Simulation summary

According to GW (G0W0 from r²SCAN), Tl₅SrTiVS₈ [P2] (start: r²SCAN) has a theoretical band gap of 2.59 eV.